We ran r2SCAN on orthorhombic As2MoTa (space group Imm2, orthorhombic) (-1% (100) biaxial strain) and found that its average volume per atom is 16.6 Å³/atom.